Within r²SCAN+rVV10, a bilayer of GaSe-type Ga2SSe (Se-Ga-Ga-S from the bottom) on PtSe2 with its upper layer shifted 5/12 of the cell's long diagonal from AbC CaaC stacking (notation read upward, anions as capital letters, coherently strained to a shared lattice, AbC-AbbA at 1/3) (remark: not checked against measurements) is found to have an energy relative to AbC AbbA stacking of 7.80 meV per unit cell, a vdW gap d_vdW (atomic plane to atomic plane) of 3.280 Å and an electrostatic potential jump from the vacuum below to the vacuum above of -58.9 mV.

The Hf_In-W_In complex in indium gallium zinc oxide (InGaZnO4) in P2/m (cation-ordered, two In sites, one 6-fold O-coordinated at a mean 2.19 Å, the other 6-fold O-coordinated at a mean 2.19 Å, total moment 1 μB (charge +3) and 2 μB (charge +2), metastable at charge +2) was studied in HISS (remark: the pair isn't bound at some charges; such values missed their lab check), where its Franck–Condon energy E_FC in final charge state +3, from the ground-state geometry of initial charge state +2 equals 1.10 eV, its Huang–Rhys factor in charge state +3, starting from the geometry of charge state +2 equals 24, its effective vibrational energy ħΩ of the charge +3 state along the +3/+2 configuration coordinate equals 42 meV, its Franck–Condon energy E_FC in final charge state +2, from the ground-state geometry of initial charge state +3 equals 1.13 eV, its Huang–Rhys factor in charge state +2, starting from the geometry of charge state +3 equals 25 and its effective vibrational energy ħΩ of the charge +2 state along the +3/+2 configuration coordinate equals 41 meV.

Within rev-vdW-DF2, the reaction 13 ZrSi2(s) + Zr(CH3)2Cp2(g) → 14 ZrSi(s) + 12 SiC(s) + 8 H2(g) (remark: this method missed its lab check, putting depositions too far uphill) is found to have a ΔE_el for the reaction of -5.67 eV, a reaction Gibbs energy at 200 °C with all gaseous species at partial pressures of 1 bar of -10.03 eV, a reaction Gibbs energy at 300 °C with all gaseous species at partial pressures of 1 bar of -10.61 eV and a reaction Gibbs energy at 400 °C with all gaseous species at partial pressures of 1 bar of -11.19 eV.

Within RPBE on rescaled r²SCAN geometries, an additional B atom in a-TiN (averaged over supercells, no ZPE correction) (remark: not checked against measurements; the glass itself settled at a site, which makes this unsure; a most stable site has a host atom moved to another place, and a lower one may have been missed; a learned potential made the glass) is found to have a solution energy per atom at the lowest-energy site, referenced to α-rhombohedral B of -0.10 eV.

An O atom (bonded to 3 In and 1 Zn; 2.98 Å from the defect) at an O vacancy (charge 0; the missing O was bonded to 1 In and 2 Ga; nearest metals In at 1.6 Å, Ga at 1.7 Å, Ga at 2.2 Å, Zn at 3.4 Å and Zn at 3.5 Å) in amorphous In-Ga-Zn-O (In:Ga:Zn = 2:1:1) was studied in HSE06 on r²SCAN geometries (remark: such values missed their lab check; a learned potential made the glass; the sign means little, as η is near 1), where its oxygen-17 quadrupolar coupling C_Q equals 1.94 MHz.

Within HSE06, O-vacancy defect near the interface of an amorphous Y2O3 film on amorphous SiO2 (distance to interface 1 = 1.7 Å, in a-Y2O3, Y coordination number 4) (remark: one site in one model; shallow levels aren't counted; a lower structure may be missing) is found to have a stable charge state q at E_F = E_V (amorphous Y2O3) of 2 e and a q at E_F = E_CBM of amorphous Y2O3 of 0.00 e.

Within PBEsol on HSE06 geometries, the point defect Ag_Al in alpha-Al2O3 (+1 charge state, S = 1/2, symmetry close to C1) is found to have a net unpaired spin on all silver atoms combined of 0.32 electrons, a net unpaired spin on all aluminum atoms combined of 0.00 electrons and a net unpaired spin on all oxygen atoms combined of 0.67 electrons.

Vacancy-assisted gold migration in titanium aluminum nitride (Ti2AlN) in P6_3/mmc (substituting for Al, as a complex with a vacant Al site) was studied in r2SCAN, where its Au magnetic moment at the saddle point equals 0 μB, its saddle-point relaxation volume equals 3.5 Å3, its shortest Au–Al separation in the transition-state geometry equals 2.76 Å and its shortest Au–Ti separation in the transition-state geometry equals 2.88 Å.

Within HSE06 on r²SCAN geometries, an extra Ge atom in organosilicate glass (SiCOH) with one methyl group to three Si (charge +1, Fermi level at mid-gap, mean over cells' lowest sites) (remark: not checked against measurements; the glass is a bond-switching model) is found to have a dissolution energy with respect to a free Ge atom of -0.69 eV.

IrCl(CO)3 adsorbed on Ir(111) precovered with 5.8 CO per nm² (1.03 nm² cell) was studied in rev-vdW-DF2 (remark: the layer rearranges into a higher form than its reference, and a lower one may exist), where its minimum Ir-Ir bond length between adsorbate and surface equals 2.75 Å, its shortest C-Ir distance (adsorbate C, surface Ir) equals 2.02 Å, its shortest Cl-Ir distance (adsorbate Cl, surface Ir) equals 2.45 Å, its maximum Ir-C bond length within the adsorbate equals 2.03 Å, its maximum C-O bond length within the adsorbate equals 1.19 Å and its Ir–Cl bond distance in the adsorbate equals 2.51 Å.

Within r²SCAN+rVV10, a single Ti atom adsorbed on the Co(0001) surface at a biaxial tensile strain of 1.5% (remark: this method missed its lab check on metal adatoms) is found to have an E_b of the adatom relative to the free atom (negative = bound) of -4.953 eV.

the gas-phase dissociative electron attachment e⁻ + MnCp(CO)(NH3) → MnCp(NH3)⁻ (as loosely held pieces) + CO was studied in ωB97M-V//ωB97X-D3(BJ) (remark: not checked against measurements; a ground state's spin is unsure), where its reaction threshold energy from thermochemistry at 0 K equals 0.24 eV.

Within r2SCAN, B on Mg's site next to Na on Mg's site in MgO in Fm-3m (charge -1, Cs symmetry, local vibrational mode: the highest of 3) is found to have a fraction of the mode's kinetic energy localized on the defect's B atom of 0.62, a mode kinetic energy fraction on O at 1.53 Å from the defect B atom (higher value of 2 such neighbors) of 0.08, a kinetic energy distribution (KED) fraction for the more weakly contributing of 2 O atoms located 1.53 Å from the defect B of 0.07, a mode kinetic energy fraction on O at 1.60 Å from the defect's B of 0.04 and a vibration angle of the defect's B atom from a ⟨110⟩ direction of 1 degrees.

The point defect Al_Ge in α-quartz GeO2 (overall spin moment 1 μB when the defect charge is 0, 0 μB when it is -1) was studied in HSE06 (remark: such values missed their lab check), where its Franck–Condon energy E_FC in final charge state 0, from the ground-state geometry of initial charge state -1 equals 0.81 eV, its Huang–Rhys factor in charge state 0, starting from the geometry of charge state -1 equals 21, its effective vibrational energy ħΩ of the charge 0 state along the 0/-1 configuration coordinate equals 29 meV, its Franck–Condon energy E_FC in final charge state -1, from the ground-state geometry of initial charge state 0 equals 1.31 eV, its Huang–Rhys factor in charge state -1, starting from the geometry of charge state 0 equals 30 and its effective vibrational energy ħΩ of the charge -1 state along the 0/-1 configuration coordinate equals 38 meV.

diffusion of Ta along the Rh(111)–α-quartz SiO2(0001) coincidence boundary, SiO2 being O-terminated (surface cell ratio 13:4, misorientation 13.9°, ε1 = -1.5% and ε2 = -1.5% in SiO2) was studied in RPBE (remark: the same calculation in r2SCAN missed its lab check; an idealized interface; metastable, as the host can rebuild around the defect), where its Ta interstitial(cy) migration barrier along [-101] equals 1.83 eV and its Ta interstitial(cy) migration barrier along [1-21] equals 1.83 eV.

Within LAK on r²SCAN geometries, an O atom (bonded to 3 Ga; 2.62 Å from the defect) at an O vacancy (charge +2; the missing O was bonded to 2 Ga and 1 Zn; nearest metals Ga at 2.2 Å, Zn at 2.5 Å, Ga at 2.9 Å, Ga at 3.0 Å and Ga at 3.2 Å) in amorphous In-Ga-Zn-O (In:Ga:Zn = 1:4:1) (remark: such values missed their lab check; a learned potential made the glass; includes a lasting rearrangement of the glass) is found to have an oxygen-17 quadrupolar coupling C_Q of 5.25 MHz.